ZnCrReO₆ in P4₂nm by r2SCAN+rVV10 => energy of formation -1.9 eV per atom
CaFe₂Ge₂ in C2/m by DFT-PBE => energy of formation -0.3 eV per atom
NiCoF₅ in Cc by r2SCAN+U => energy of formation -2.2 eV per atom
AgAuBr₃Cl in Cc by r2SCAN+rVV10 => energy of formation -0.4 eV per atom
EuPdAl₂ in Cmcm by DFT-r2SCAN => energy of formation -0.7 eV per atom
Cr₃Ru₅As₄ in Pm by DFT-PBE => energy of formation -0.1 eV per atom
Rb₂NaLuBr₆ in P2₁/c by r2SCAN+rVV10 => energy of formation -2.0 eV per atom
Li₅Ta₄Ir₉Al₂ in R3m by DFT-PBE => energy of formation -0.6 eV per atom
KCaBiI₆ in R3 by vdW-DF-cx => energy of formation -1.0 eV per atom
Ta2Be3Ga in P63/mmc by DFT-r2SCAN => energy of formation -0.3 eV per atom
TlGdCuI₅ in C2/c by DFT-r2SCAN => energy of formation -1.0 eV per atom
Pb₂YbCl₆ in P2₁/m, without spin polarization by DFT-r2SCAN => energy of formation -1.8 eV per atom
CoRe₂O₈ in C2/m by r2SCAN+rVV10 => energy of formation -1.7 eV per atom
nickel ferrite in Pmma by DFT-r2SCAN => energy of formation -1.5 eV per atom [measured: NiFe2O4 (Fd-3m): formation enthalpy = -1081.1 kJ/mol]
LiNiRuO₄ in P2/m by r2SCAN+U => energy of formation -1.4 eV per atom
barium rhodate in Pm3̄m by DFT-PBEsol => energy of formation -1.6 eV per atom